{"compound": "a Ge dangling bond (backed by two Si and one Ge) near the interface of SiO2 on relaxed Si0.5Ge0.5(001)", "system": "0.5 Å into the Si0.5Ge0.5 from interface 2, total charge 0, reaction: Ge-H + HCl → Ge-Cl + H2", "method": "HISS", "remark": "one path at one site in one model; not checked against measurements", "transition state (TS) energy with the non-interacting neutral passivated defect and HCl gas molecule as the reference [eV]": 1.93, "EFS relative to isolated neutral passivated site + HCl(g) [eV]": 0.71, "ΔE_rxn (separated reactants → separated products) [eV]": 0.03}
{"compound": "a Ge dangling bond (backed by two Ge and one O) near the interface of GeO2 on Ge(001)", "system": "0.9 Å into the Ge from interface 1, total charge 0, reaction: among the atoms of Ge-H + HCl, a step that breaks Ge-H and O-H and forms Ge-Cl and H-H", "method": "hybrid DFT (HSE06)", "remark": "one path at one site in one model; a more direct path may be much lower; not checked against measurements", "transition state (TS) energy with the non-interacting neutral passivated defect and HCl gas molecule as the reference [eV]": 1.85}